DFT results

| Formula | System | Method | Oxygen-17 hyperfine interaction tensor eigenvalue closest to zero [MHz] | ¹⁷O principal hyperfine coupling constant (middle by magnitude) [MHz] | Largest-magnitude principal value of the ¹⁷O hyperfine tensor [MHz] | A_iso^core(¹⁷O) [MHz] |
|---|---|---|---|---|---|---|
| monoclinic hafnium oxide | W–H defect pair (W_{Hf}–H_{i}), charge -1, spin 1, about C1 symmetry, nucleus: O with 3 Hf at 2.15 to 2.19 Å and 1 W at 2.28 Å, 2.28 Å from the atom with the most spin | DFT-HSE06 | -3.65 | -6.32 | -13.0 | 1.75 |